Simulation summary

Hf14ZrOsO32 [P1], (-311) facet
functional: r2SCAN
surface energy γ: 1.5 J/m2

ZrNiAl-type HfRuP, (10-11) facet
functional: r2SCAN
surface energy γ: 2.1 J/m2

Ca2Sb2O7 [Imma], (001) surface
functional: r2SCAN
remark: perhaps lowered by a distortion
surface energy γ: 1.7 J/m2

titanium monosulphide (TiS) [P-6m2], (11-20) facet
functional: LDA
surface energy γ: 2.2 J/m2

Sr3Au2Zn3 [Cmcm], (041) facet
functional: r2SCAN
surface energy γ: 0.6 J/m2

NiAs-type scandium monotelluride, (20-21) facet
functional: r2SCAN
surface energy γ: 0.7 J/m2

orthorhombic calcium zirconium trioxide, (101) facet
functional: r2SCAN+rVV10
surface energy γ: 1.5 J/m2

Li2Ga3SbO8 [P4332], (100) surface
functional: r2SCAN
remark: may be polar
surface energy γ: 1.5 J/m2